DFT results

We ran rev-vdW-DF2 on a single Zn_N substitution 4.3 Å below the (100) surface of TiN and found that its vertical position of Zn above the clean surface's outermost atoms is -4.22 Å, its Zn displacement from the ideal lattice site is 0.08 Å, its d_min(Zn–Ti) is 2.29 Å, its Zn Bader charge is -0.86 e and its maximum relaxation distance of any host atom is 0.30 Å.